Calculated properties

Calculations on H_i near the a-Al2O3/a-SiO2 interface (depth of 1.5 Å in amorphous SiO2 from interface 2, 1 O neighbor(s) in charge state +1, 1 Al neighbor(s) in charge state -1) with HSE06 hybrid DFT (remark: one site in one model; this method missed its lab check) yield an isotropic 1H hyperfine splitting constant of the atom bearing the most spin density, in the 0 charge state of 1321.4 MHz.
With ωB97M-V//PBE0-D3(BJ), we obtain for the gas-phase reaction GaCl2(NHMe) → GaHCl2 + HN=CH2 (remark: not checked against measurements) an enthalpy of reaction at 298 K of 139.9 kJ mol⁻¹, a free energy change ΔG for the reaction at 298 K, 1 bar of 94 kJ mol⁻¹, a free energy change ΔG for the reaction at 500 K, 1 bar of 62 kJ mol⁻¹ and a free energy change ΔG for the reaction at 700 K, 1 bar of 31 kJ mol⁻¹.
With ωB97X-D3(BJ), we obtain for the product complex for the gas-phase ligand-exchange reaction BBr3 + Al(CH3)3 → BBr2CH3 + Al(CH3)2Br (S = 0) a B-Br bond length (bond that breaks during the reaction) of 2.13 Å, a B-Br MBO (bond broken on reaction) of 0.77, an Al-C bond length (bond that breaks during the reaction) of 3.95 Å, an Al-C MBO (bond broken on reaction) of 0.00, a d(B–C) for the bond formed by the reaction of 1.57 Å and a B-C Mayer bond order (bond formed by the reaction) of 1.30.
With PBE0-D3(BJ)//ωB97X-D3(BJ), we obtain for O atom elimination from MoO(OH) upon gas-phase electron capture to leave the Mo(OH)⁻ anion (remark: not checked against measurements) a thermodynamic energy threshold E_thr at 0 K of 5.89 eV.